RbSrLaTeO6 in F-43m, -1.6% biaxial strain in the (111) plane | GGA-PBE (remark: doubtful: the cells may differ in a second way, such as a distortion that only some of them made, so their differences needn't come from the stated change) | strain energy E_s -7.280 meV per atom | avg. in-plane stress (+ = tension) -0.046 GPa